Simulation summary

When the complex formed by interstitial H and antisite Si on the C sublattice in 4H-carborundum (in its lowest form at each charge) is calculated with hybrid DFT (HSE06) (remark: not checked against measurements), the hydrostatic strain-induced shift in formation energy for charge state q = +1 at ΔV/V = -1.5%, with EF at the valence band maximum is 344 meV, the hydrostatic strain-induced shift in formation energy for charge state q = +1 at ΔV/V = +1.5%, with EF at the valence band maximum is -336 meV, the strain-induced shift in formation energy under -2% in-plane biaxial strain on (001), q = +1, EF = E_VBM is 879 meV, the strain-induced shift in formation energy under +2% in-plane biaxial strain on (001), q = +1, EF = E_VBM is -684 meV, the E_form(ε = -1%) − E_form(ε = 0), uniaxial σ ∥ [100], q = +1, EF = EV, lowest-energy orientation is 220 meV and the E_form(ε = +1%) − E_form(ε = 0), uniaxial σ ∥ [100], q = +1, EF = EV, lowest-energy orientation is -122 meV.